amorphous SiO2 with 4.1 OH per nm², C atom (in C5H13O2Si; bonded to 2 H and 2 C) of the adsorbed product of the step O-H* + Si(nPr)(OMe)3 → O-Si(nPr)(OMe)2* + MeOH, coverage 0.69 per nm² by r2SCAN on r2SCAN+rVV10 geometries (remark: one small patch, and a learned potential made the glass; the surface is metastable, as it has a lower form; the product may have lower forms) → Bader atomic charge q(C) in the electronic ground state 0.09 e, Bader atomic charge q(C) in the core-hole final state, hole charge counted -1.05 e, Bader electrons gained by the adsorbate upon core-hole creation (overestimates the charge transfer) 0.06
the reaction Ru(cymene)(tmm)(g) + 7/2 chd(g) → Ru(s) + 35/6 C6H6(g) + 13/2 H2(g), chd: 1,3-cyclohexadiene, cymene: p-cymene, tmm: trimethylenemethane by ωB97M(2) with measured sublimation enthalpies (remark: the same calculation in ωB97M-V missed its lab check) → reaction enthalpy at 298 K -0.01 eV
a-Al2O3/a-In3GaZn2O8 interface with a nearby oxygen vacancy, 3.9 Å into the amorphous In3GaZn2O8 from interface 1, at a site bonded to 1 Ga + 2 In + 1 Zn by HISS (remark: one site in one model; one charge is only metastable; the glass itself may hold the carrier; the defect moves or rebonds away from this site; not converged with the cell's size; a lower structure may be missing; the same calculation in HSE06 missed its lab check) → (+2/0) charge transition level above the VBM of amorphous In3GaZn2O8 3.33 eV
zinc-blende AlAs (F-43m), interstitial Fe by r2SCAN → Q_Bader(Fe), q = +2 0.67 e, Q_Bader(Fe), q = +1 0.26 e, Q_Bader(Fe), q = 0 -0.17 e
amorphous In-Zn oxide (In:Zn = 5:1), In atom (bonded to 4 O; 3.71 Å from the defect) at an O vacancy holding one H (charge +1; as H on metal; the missing O was bonded to 3 In; nearest metals In at 2.1 Å, In at 2.3 Å, In at 2.5 Å, In at 3.1 Å and In at 3.2 Å) by HSE06 on r2SCAN geometries (remark: such values missed their lab check, which had only other elements; a learned potential made the glass) → ¹¹⁵In nuclear quadrupole coupling constant (C_Q) -155 MHz
coherent epitaxial Os film on Ir(100), 2 monolayers by r2SCAN+rVV10 → work function 5.31 eV, closest film–substrate contact to Ir, first film layer 2.75 Å, q_Bader per atom (first layer) 0.20 e, magnitude of the Hirshfeld spin moment per top-layer atom 0.00 μB, d-band center of the top layer relative to the Fermi level -1.60 eV
the reaction CH4* → CH3* + H* on Al/Ni-terminated NiAl(110) precovered with 12.8 Al per nm², 0.94 nm² cell by r2SCAN+rVV10//rev-vdW-DF2 (remark: not checked against measurements; the surface itself rearranges) → surface reaction energy ΔE, each adsorbate in its own cell 0.18 eV
CNH* → NH* + C* on the Mo/N-terminated β-Mo2N(001) surface by rev-vdW-DF2 (remark: not checked against measurements; the program warned about an electronic state) → surface reaction energy ΔE, each adsorbate in its own cell -1.17 eV